1. Ta(NH$_{3}$)I$_{5}$ adsorbed on the nitrogen-terminated (10-11) face of epsilon-phase TaN: rev-vdW-DF2 (remark: this method missed its lab check; some starts fell apart, so it may be short-lived) formation energy taking Ta(s), HI(g), NH$_{3}$(g) and H$_{2}$(g) as the reference states -7.83 eV
2. CH3CO adsorbed on Ni-terminated δ-Ni2Si(100) (axes b < a < c): RPBE//rev-vdW-DF2 (remark: the same calculation in rev-vdW-DF2 missed its lab check) energy of formation from CH$_{4}$(g), H$_{2}$O(g) and H$_{2}$(g) 2.45 eV
3. V_Si near the interface of Si$_{0.75}$Ge$_{0.25}$ grown pseudomorphically on Si(001), 4.8 Å into the Si0.75Ge0.25 from interface 1, at a site bonded to 4 Si, Fermi level at the VBM of Si0.75Ge0.25, against Si: HISS (remark: one site in one model; the defect moves or rebonds away from this site; not checked against measurements) formation energy of the defect with charge q = +2 4.37 eV, formation energy of the defect with charge q = +1 4.27 eV
4. adsorbed CH$_{2}$ICH on W(110): r2SCAN+rVV10//rev-vdW-DF2 (remark: the same calculation in rev-vdW-DF2 missed its lab check; some starts fell apart, so it may be short-lived) energy of formation from CH$_{4}$(g), HI(g) and H$_{2}$(g) 0.57 eV
5. AlH(CH$_{3}$)$_{2}$Cl adsorbed on the Al/Rh termination of RhAl(110): rev-vdW-DF2 (remark: this method missed its lab check; a bond is so stretched that an adsorbate may be little more than its pieces; some starts fell apart, so it may be short-lived) formation energy taking Al(s), CH$_{4}$(g), HCl(g) and H$_{2}$(g) as the reference states -1.96 eV
6. Rh(CH$_{2}$CHCH$_{2}$)* on O-precovered Rh(111), 11.9 O nm⁻², periodic surface cell of 1.01 square nanometres: r2SCAN+rVV10//rev-vdW-DF2 (remark: the same calculation in rev-vdW-DF2 missed its lab check on clean surfaces; the layer rearranges into a higher form than its reference, and a lower one may exist; the slab's lower magnetic state isn't used) E$_{form}$ (ref. Rh(s), CH$_{4}$(g), H$_{2}$(g)) 3.42 eV, ΔΔE_ads vs. clean surface (positive = weaker binding) 0.11 eV
7. F_i defect in amorphous In-Ga-Zn oxide, cation ratio In:Ga:Zn = 5:1:6, site where it relaxes to a fluoride ion in charge state -1, F coordinated to two Zn atoms at 2.06 and 2.10 Å, E$_{F}$ at the CBM, relative to ½F$_{2}$: HSE06 (relaxed in HSE06) (remark: a learned potential made the glass; not checked against measurements; one site in one model) formation energy at charge -1 -2.82 eV
8. interstitial molecular O$_{2}$ in amorphous InGaZnO$_{4}$, next to a cavity, relaxed structure at charge 0: triplet-state O$_{2}$, first O not metal-bound, second O bound to Zn at 2.25 Å, E$_{F}$ = E$_{C}$, O$_{2}$ gas reference: HSE06 (remark: a learned potential made the glass; not checked against measurements, and a related check on crystals missed; without dispersion; one site in one model) formation energy at charge 0 1.62 eV, formation energy at charge -1 0.80 eV, formation energy at charge -2 0.38 eV
9. Mo((CH3)3CN)(N(CH3)2) adsorbed on Si-terminated tetragonal MoSi2(112): r2SCAN+rVV10//rev-vdW-DF2 (remark: the same calculation in rev-vdW-DF2 missed its lab check) formation energy taking Mo(s), CH$_{4}$(g), NH$_{3}$(g) and H$_{2}$(g) as the reference states 2.99 eV
10. CH3CH2C adsorbed on Ru(10-11): RPBE//rev-vdW-DF2 (remark: the same calculation in rev-vdW-DF2 missed its lab check) energy of formation from CH$_{4}$(g) and H$_{2}$(g) 2.03 eV
11. an interstitial O2 molecule in amorphous In-Ga oxide (In:Ga = 1:1), at a site beside a void where it rests at charge 0 as a triplet O2 molecule, with O bonded to no metal, and O bonded to no metal, Fermi level at the conduction band minimum, against O2 gas: HISS (remark: a learned potential made the glass; not checked against measurements, and a related check on crystals missed; without dispersion; one site in one model; includes a lasting rearrangement of the glass) formation energy at charge -2 -1.61 eV
12. O interstitial defect in amorphous Ga$_{2}$O$_{3}$, peroxide configuration when the defect charge is 0, one O coordinated to Ga at 1.95 and 1.97 Å, the other to Ga at 1.91 and 2.03 Å, Fermi energy at the conduction band edge, relative to ½O$_{2}$: HSE06 (remark: a learned potential made the glass; not checked against measurements, and a related check on crystals missed; one site in one model) formation energy at charge 0 1.02 eV, formation energy at charge -2 -2.18 eV
13. SiH$_{3}$SiH$_{2}$SiH$_{2}$_ad on the mixed Ni–Si termination of NiSi(111) already covered by Si adatoms at an areal density of 2.6 nm⁻², periodic surface cell of 1.16 square nanometres: r2SCAN+rVV10//rev-vdW-DF2 (remark: the same calculation in rev-vdW-DF2 missed its lab check on clean surfaces) energy of formation from SiH$_{4}$(g) and H$_{2}$(g) -0.83 eV, ΔΔE_ads vs. clean surface (positive = weaker binding) 0.34 eV
14. Ti(N(CH3)2)Cp adsorbed on Si-terminated TiSi(210) (axes b < c < a): rev-vdW-DF2 (remark: this method missed its lab check) formation energy taking Ti(s), CH$_{4}$(g), NH$_{3}$(g) and H$_{2}$(g) as the reference states 4.47 eV
15. c-C(CO)CCHCHCH/Pt(111): rev-vdW-DF2 (remark: this method missed its lab check) energy of formation from H$_{2}$O(g), CH$_{4}$(g) and H$_{2}$(g) 7.08 eV
16. Ti(CH$_{3}$)Cl$_{2}$/TiSi$_{2}$(021) adsorption system (C49 phase, Si outermost layer, axes ordered a < c < b): rev-vdW-DF2 (remark: this method missed its lab check; the surface itself rearranges) formation energy taking Ti(s), CH$_{4}$(g), HCl(g) and H$_{2}$(g) as the reference states -3.35 eV